transition-state theory on r2SCAN+rVV10 predicts that one triplet O2 molecule in amorphous-phase HfO2 (remark: not checked against measurements; a learned potential made the glass; the search can miss sites where the gas takes an electron or reacts; for the intact gas, which may also react with the glass; may be too low, as a cell with no path isn't counted; uncertain by an order of magnitude or more; a real film may be far more permeable; in some cells the gas only turns or shifts at the saddle, or the gas is partly an ion, which semilocal DFT favours, or some of the gas's spin passes to the glass, or a lower path may be missing, or the top is approximate, as no saddle converged) has a 4-cell median of log₁₀ permeability at 25 °C in the dilute limit, with permeability in mol·m/(m²·s·Pa) of -75.3, a 4-cell median of log₁₀ permeability at 200 °C in the dilute limit, with permeability in mol·m/(m²·s·Pa) of -53.3 and a 4-cell median of log₁₀ permeability at 400 °C in the dilute limit, with permeability in mol·m/(m²·s·Pa) of -42.1.
GGA-PBEsol predicts that Sn3 cluster adsorbed on monolayer WS2 (most stable configuration found, no reaction with the surface) (remark: the same calculation in r2SCAN+rVV10 missed its lab check) has a binding energy per atom relative to isolated adatoms (positive = bound) of 1.34 eV and an energy cost of splitting off one atom as an isolated adatom of 2.06 eV.
GGA-PBEsol predicts that the band of the antisymmetric Mo-F stretch of F bonded to Mo (one mode per cell) at the reacting site after the step MoF6 → MoF5* + F* on bare α-Al2O3(0001) (1.4 nm² cell) (remark: not checked against measurements; the product may have lower forms; less sure, as it couples to atoms that were held; rough, from few k-points) has an in-plane infrared intensity Ix + Iy per cell of 230 km/mol.
r²SCAN gives fcc Ir Σ7 (321)[-111] symmetrical tilt boundary containing Al (solute on the Ir site 0.5 Å away from the interface plane, boundary area of 0.83 nm² per solute atom) (remark: this method missed its lab check) a segregation energy ΔE_seg from a bulk Ir substitutional site (negative if bound) of 0.02 eV.
HSE06 gives Ti-site Y in anatase TiO2 (I41/amd, No. 141) (μ_tot(q = +1) = 2 μB, μ_tot(q = 0) = 1 μB) (remark: the same atoms are lower as another defect; such values missed their lab check) an effective phonon energy ħΩ in charge state +1, along the +1/0 configuration coordinate of 35 meV, a relaxation energy in charge state 0, from the equilibrium geometry of charge state +1 of 1.55 eV, a Huang–Rhys factor for lattice relaxation after the charge-state change +1 → 0, evaluated in charge state 0 of 36, an effective phonon energy ħΩ in charge state 0, along the +1/0 configuration coordinate of 39 meV and an emission linewidth at 0 K for electron capture by the +1 charge state of 0.60 eV.
PBE0-D3(BJ) predicts that the gas-phase reaction Sc(MeCp)3 + NH3 → Sc(MeCp)2(NH2) + MeCpH (remark: not checked against measurements) has a 298 K reaction enthalpy of 15.0 kJ mol⁻¹.
ωB97X-D3(BJ) gives gaseous SiH2INH2 a molecular dipole moment of 2.05 D.
binary-encounter-Bethe (BEB) theory on G0W0 levels//ωB97X-D3(BJ) gives gaseous Ru(vtms)(CO)4 (name: tetracarbonyl(vinyltrimethylsilane)ruthenium) (remark: not checked against measurements) a total electron ionization (EI) cross-section maximum of 36.4 Å² and a peak position of the electron-impact ionization cross section of 78 eV.
HSE06 on r2SCAN geometries predicts that a Zn atom (bonded to 4 O at 1.99 to 2.10 Å) in amorphous InZnO_x (In/Zn = 1/2) (defect-free, melt-quenched sample 6) (remark: such values missed their lab check; a learned potential made the glass) has a ⁶⁷Zn NMR quadrupolar coupling parameter C_Q of 15.7 MHz.
ωB97M-V//ωB97X-D3(BJ) predicts that gaseous Cu(acac)(py) (name: (acetylacetonato)(pyridine)copper) has a Cu 3d contribution to the orbital from which the electron is removed in vertical ionisation of 58 %, an O 2p contribution to the orbital from which the electron is removed in vertical ionisation of 24 %, a Cu 4s contribution to the orbital from which the electron is removed in vertical ionisation of 6 %, a C 2p contribution to the orbital from which the electron is removed in vertical ionisation of 4 % and a hole-orbital RMS radius (vertical ionisation) of 1.6 Å.
optB86b-vdW on r2SCAN geometries gives La diffusion by exchange with a vacancy in NbB2 (P6/mmm, No. 191) (substituting for Nb, as a complex with a vacant Nb site) (remark: not checked against measurements; activation energies built on it missed their lab check) an activation energy for migration within the (001) plane of 5.67 eV, an Em (3D), upper bound of 9.23 eV and a highest saddle-point energy for solute jumps, relative to the most stable solute–vacancy pair of 3.59 eV.
LAK ΔSCF on r2SCAN geometries predicts that a Zn atom (neighbours O at 1.90, 1.91 and 1.94 Å; nearest metal Zn at 2.83 Å) in amorphous GaZnO_x (Ga/Zn = 1/1) (defect-free, melt-quenched sample 5) (remark: not checked against measurements; a learned potential made the glass) has a XPS chemical shift ΔEb of the Zn 2p level relative to its mean in the defect-free film of 0.71 eV.
harmonic transition-state theory on RPBE//rev-vdW-DF2 gives the reaction Rh(MeCp)(chd)* → Rh(cyclo[CH2CHCHCHCHCH])(MeCp)* + H* on Rh(211) precovered with 1.7 (MeCp) per nm² (1.78 nm² cell, chd: 1,3-cyclohexadiene) (remark: an adsorbed state may be short-lived; the layer has a lower arrangement that the search missed; the barrier may be too high, as the path starts above the reactants' lowest state; the saddle has no imaginary mode on a rigid slab; DFT didn't follow the whole path; may be too fast, as any rise to the separated fragments isn't counted; the reactant is unbound in this method, so this means little) a log10(k1/s⁻¹), forward step, T = 200 °C of -8.5, a log10(k1/s⁻¹), forward step, T = 300 °C of -5.0 and a log10(k1/s⁻¹), forward step, T = 400 °C of -2.5.
r2SCAN+rVV10//rev-vdW-DF2 gives Ti(N(CH3)2)2(HCl)N* on N/Ti-terminated TiN(100) (remark: the same calculation in rev-vdW-DF2 missed its lab check; some starts fell apart, so it may be short-lived) a ΔE_form, energy zero set by solid Ti and CH4, NH3, HCl and H2 gases of 0.38 eV.
PBEsol on r2SCAN geometries predicts that one impact of a neutral 25 eV H atom on bare α-quartz SiO2(0001), closed by siloxane bridges (incident along the normal, aimed at a point 0.1 Å from the highest Si atom, on a line that passes 1.57 Å from O at the top and 1.51 Å from O 0.1 Å below the top, slab at 0 K, at the moment of the greatest force on the projectile) (remark: not checked against measurements; the pseudopotentials make the closest collision's repulsion too low; one trajectory, not a mean) has an E_pot relative to the resting slab plus the isolated projectile of 23.45 eV.
HSE06 on r2SCAN geometries gives an O atom (bonded to 3 In and 1 Ga; 2.67 Å from the defect) at interstitial H (charge -1; as H on metal; nearest metals Ga at 1.7 Å, In at 1.9 Å, Ga at 3.1 Å, Ga at 3.2 Å and In at 3.2 Å) in amorphous InGaO_x (In/Ga = 1/2) (remark: such values missed their lab check; a learned potential made the glass; usually not the lowest form at this charge; includes a lasting rearrangement of the glass) a ¹⁷O NMR quadrupolar coupling parameter C_Q of -1.60 MHz.
GGA-PBEsol gives pristine CsCl-type RhAl crystal (mode I loading normal to (111) at 0 K, fixed cross-section, no shear, slip suppressed by the minimum cell size, tension positive) a σnn(ε = 0%) of 0.0 GPa, a σnn(ε = 3%) of 9.7 GPa, a σnn(ε = 6%) of 16.7 GPa, a σnn(ε = 9%) of 21.6 GPa, a σnn(ε = 12%) of 25.0 GPa and a σnn(ε = 15%) of 27.1 GPa.
r2SCAN on HSE06 geometries predicts that Y-site Si in C-type Y2O3 (charge 0, spin 1/2, on the Y site with 6 O at a mean 2.28 Å, about C1 symmetry, nucleus: Y with 6 O at 2.22 to 2.75 Å, 3.9 Å from the atom with the most spin) (remark: hardly checked against measurements for such a metal; this charge is never the stable one; the orbital term is left out, and may be large; the isotropic part lacks core polarization) has a ⁸⁹Y isotropic hyperfine coupling constant of -67.2 MHz and an anisotropic ⁸⁹Y hyperfine parameter b (A∥ = a + 2b) of -5.51 MHz.
r2SCAN ΔSCF on r2SCAN+rVV10 geometries predicts that a Si atom (in C3H9Si; bonded to 3 C, and to O of the surface) of reacted SiMe3Cl (split into C3H9Si (on O) and Cl (on In)) on hydroxylated bixbyite In2O3(111) surface with 3.4 bridging OH groups per nm² (0.56 nm⁻² coverage) (remark: not checked against measurements; other products may be lower) has a Si 2p3/2 BE shift referenced to Si attached to 3 C and one Cl in chlorotrimethylsilane vapor of -2.65 eV, an initial-state Si 2p3/2 binding energy shift vs. Si bonded to 3 C and Cl in gas-phase SiMe3Cl of -1.69 eV and a final-state component of the Si 2p3/2 XPS shift relative to Si with 3 C and Cl neighbors in gaseous chlorotrimethylsilane of -0.96 eV.
PW6B95-D3(BJ)//ωB97X-D3(BJ) predicts that the reactant complex of the gas-phase abstraction Rh(Me-amd)(CO)2 + F → Rh(CH3NC(CH3)NCH2)(CO)2 + HF (doublet; Me-amd: N,N'-dimethylacetamidinate) (remark: not checked against measurements) has a relative enthalpy ΔH at 298 K (isolated reactants taken as zero) of -233.9 kJ mol⁻¹.
ωB97M-V/SMD//B3LYP-D4 predicts that the intermediate in the aqueous cleavage of the Si-O bond of Si(SiH3)3-OH (a cluster model of silicon) by OH⁻ (3 further explicit waters, etchant at 1 mol/L, associative path; at this point: adduct) has a Wiberg bond index (WBI) for the Si-O bond to the departing group of 0.68, an intrinsic atomic orbital partial charge on the central silicon atom of 0.78 e and an intrinsic atomic orbital (IAO) charge of the departing oxygen of -0.92 e.
r²SCAN predicts that α-phase Ga2O3 (space group R-3c) with 6.25% of the Ga atoms replaced by Nb (2.6×10²¹ cm⁻³) (periodic neutral impurities, r2SCAN lattice of the undoped host, spin-orbit coupling neglected) (remark: not checked against measurements; dopant states pin the Fermi level, so the carrier count is an estimate) has a centroid of the lowest minority-spin Nb d-derived conduction-band level above the VBM of 5.62 eV, a lowest minority-spin conduction-band Nb d level, bottom relative to E_VBM of 5.44 eV, a maximum energy of the lowest minority-spin Nb d-like conduction-band resonance above E_VBM of 5.76 eV, a filling fraction of the lowest-lying minority-spin Nb d state in the conduction band of 0.0 % and a percentage of the lowest minority-spin Nb d level in the conduction band residing on Nb of 74 %.
LC-ωPBE-D3(BJ)/SMD//B3LYP-D4 gives the aqueous cleavage of the Zr-O bond of Zr(OH)F2-OZr(OH)3 (a cluster model of ZrO2) by H2O2 (keeping its O-O bond) (3 further explicit waters, etchant at 1 mol/L, a path on which the metal first binds the new group) (remark: this method missed its lab check; the metal has fewer neighbors than in many solids, so may react far more easily than its film; the metal may hold too few waters; ωB97M-V's barriers on metals are below measured ones; forms with a further bridge, which can be much lower, were left out) a ΔG‡(25 °C, largest rise from reactants or any earlier minimum) of 65.4 kJ mol⁻¹ and a common logarithm of the transition-state theory (TST) rate per bond per second in 1 molar etchant at 25 °C of 1.3.
DD-r2SCAN predicts that N on C's site next to a vacancy of C in 4H-SiC (P63mc) (on the hexagonal site of C and the quasi-cubic site of C, net spin 0 μB at charge +1 and 1 μB at charge 0, in a metastable form at charge 0) has a (+/0) charge transition level above the VBM of 2.28 eV and a (+/0) charge transition level below the CBM of 1.22 eV.